clean TiN(100), (ethylcyclopentadienyl)(pyrrolyl)ruthenium adsorbed on a full inhibitor layer of acetylacetone (enol) (bound by Hacac → C5H7O2* + ½ H2; 3.4 per nm²), A = 1.78 nm² per cell | r²SCAN+rVV10 (remark: its electronic state is in doubt) | minimum interatomic distance between H of the adsorbed molecule and C of the inhibitor layer: 2.68 Å | z-position of the precursor Ru relative to the top heavy atom of the undisturbed layer: 3.7 Å | net charge of the adsorbed molecule by Bader charge analysis: 0.00 e
Cu₂O(100) with 5.6 bridging OH/nm² (model of native copper oxide), bis(ethylcyclopentadienyl)ruthenium adsorbed on a full inhibitor layer of 3-hexyne (bound by hexyne + H* → C6H11*; 2.8 per nm²), A = 1.43 nm² per cell | r²SCAN+rVV10 | minimum interatomic distance between H of the adsorbed molecule and C of the inhibitor layer: 2.64 Å | z-position of the precursor Ru relative to the top heavy atom of the undisturbed layer: 1.6 Å | net charge of the adsorbed molecule by Bader charge analysis: 0.01 e
bare Cu(111) surface, bis(ethylcyclopentadienyl)ruthenium adsorbed on a full inhibitor layer of imidazole (bound by imidazole → C3H3N2* + ½ H2; 6.1 per nm²), A = 1.48 nm² per cell | r²SCAN+rVV10 | minimum interatomic distance between H of the adsorbed molecule and C of the inhibitor layer: 2.62 Å | z-position of the precursor Ru relative to the top heavy atom of the undisturbed layer: 4.2 Å | net charge of the adsorbed molecule by Bader charge analysis: -0.01 e